First-principles data

Compound, Symmetry, System, Theory, Remark, Result, measured
tetragonal Cs2ClBr, P4/mmm, "substitutional sulfur on the bromine site (S_Br), under +1.2% of biaxial strain in the (001) plane, 1 in 8", PBEsol, -, net spin moment of the cell 1 μB; largest spin moment on one atom 0.419 μB, -
hexagonal GaS, P-6m2, "two-dimensional crystal, 1 layer", LDA, -, mean electron effective mass 0.55 m_e, -
monoclinic NiCoBr4, C2/m, -, rev-vdW-DF2, -, formation energy -0.54 eV/atom, -
orthorhombic BiTl2AsCl8, Immm, -, SevenNet-l3i5 (machine-learned potential), doubtful: the cell and its end members may not have kept one structure, energy of mixing from TlBiCl4 and TlAsCl4 in the Cmmm structure 0.104 meV/atom, -
FeNiB, Fmmm, "(110) surface, 3.6 Å film", r²SCAN, -, work function 4.45 eV, -
α-Ga2O3, -, "(0001) surface plane, 6.7 Å film", PBE0@PBE, -, electron affinity 3.27 eV, Ga2O3 (β): electron affinity = 4 eV (bulk)
trigonal Ga2In2STe3, P3m1, "substitutional cadmium on the indium site (Cd_In) (next to 1 In and 3 Te), 1 in 8", rev-vdW-DF2, -, calculated widest gap near the Fermi level 0.266 eV; calculated gap between filled and empty levels 0.000 eV, -
rhombohedral WSiC2, R3m, "neutral carbon-on-tungsten antisite (C_W), 28-atom cell", r²SCAN, -, density of states within about 0.4 eV of the Fermi level 0.352 states/eV per atom, -